First-principles data

Within B3LYP-D4/C-PCM, the third transition state in the aqueous cleavage of the In-As bond of In(OH)2(H2O)-AsH2 (a cluster model of InAs) by HF (6 further explicit waters, etchant at 1 mol/L, a path on which the metal first binds the new group; at this point: In-As breaks) is found to have an interatomic distance r(In-As) for the bond to the departing group of 3.696 Å and an imag. freq. (abs. value) of 92 cm-1.